DFT results

a mean-field microkinetic model on rev-vdW-DF2 (worse than guessing on published processes) predicts that Rh deposition on Rh(111) by thermal ALD with sequential exposures to the amidinate Rh(Me-amd)(CO)2 and to SiH4 (doses: 10 Pa for 2 s then 100 Pa for 10 s, with 5 s purges, Me-amd: N,N'-dimethylacetamidinate) (remark: this model missed its lab check; the model has no sink for the precursor's carbon, so any that stays limits growth; unlimited, CVD-like growth from an endless supply of gas, with solid Si favoured) has a net Rh loading per cycle at T = 300 °C of 3.7 atoms/nm² and a net Rh loading per cycle at T = 400 °C of 28 atoms/nm².